{"compound": "HfTi4S10", "space_group": "P-3m1", "system": "+3% biaxial strain in the (0001) plane", "method": "HSE06+D3(BJ)", "calculated minimum vertical band gap [eV]": 1.050}
{"compound": "MoCo4Cu", "space_group": "I422", "method": "BEEF-vdW", "D(E) averaged from about 0.2 eV below to about 0.2 eV above E_F [states/eV per atom]": 1.405, "spin polarisation near the Fermi level [%]": -44.57, "maximum spin magnetic moment on a single atom [μ_B]": 1.003}
{"compound": "NiAs-type zirconium monotelluride", "method": "RPA@r2SCAN", "energy per atom referenced to the P-6m2 structure [meV/atom]": 74.08}
{"compound": "cinnabar-type mercury(II) selenide", "space_group": "P3221, trigonal", "system": "applied [11-20]–[1-100] shear of +3.6%", "method": "r2SCAN+D3(BJ)", "CBM effective mass [m₀]": 0.60, "experiment": "unstrained HgSe (F-43m): electron mass = 0.03 m_e (density-of-states)"}